Computed values

Cd3BeSe4 in P-43m by r2SCAN+rVV10 → shear modulus 20 GPa, Young's modulus 55 GPa
CdZn3O4 in Pmn21 by DFT-r2SCAN → net moment 0.00 μB per atom
tetragonal MgP2 in P4_12_12, #92 by DFT-HSE06 → computed least direct gap 2.23 eV
rhombohedral Lu2Fe3Al in R-3m, #166 by DFT-r2SCAN → volume 16.4 Å³ per atom